Computed values

Crystal & Symmetry & Functional & Dimensionless e-ph coupling constant \\
\hline
CoNiSi4 & R-3m & linear response in r2SCAN & 0.22 \\
ScZr$_{2}$N$_{3}$ & #71 & linear response in r2SCAN & 0.51 \\
Y3C2 & P-3m1 & linear response in r2SCAN & 0.17 \\
Al$_{3}$S$_{4}$ & #227 & linear response in r2SCAN & 0.41 \\
CaIn$_{7}$ & #225 & linear response in PBEsol & 0.84 \\
Ti$_{2}$GeN & #194 & linear response in PBEsol & 0.39 \\
Y$_{5}$AsS$_{4}$ & #87 & linear response in PBEsol & 0.47 \\
Ti$_{4}$CuO$_{2}$ & #63 & linear response in r2SCAN & 0.61 \\
Er$_{3}$Ni$_{2}$Ga$_{4}$ & #174 & linear response in r2SCAN & 0.40 \\
CaSn$_{3}$ & #221 & linear response in PBEsol & 0.39 \\
Hf3InC2 & P63/mmc & linear response in r2SCAN & 0.22 \\
Sc$_{3}$SiS$_{2}$ & #71 & linear response in r2SCAN & 0.23 \\
Pb$_{2}$Pr$_{4}$I$_{3}$ & #164 & linear response in r2SCAN & 0.30 \\
Lu$_{5}$SbTe$_{5}$ & #12 & linear response in PBEsol & 0.27 \\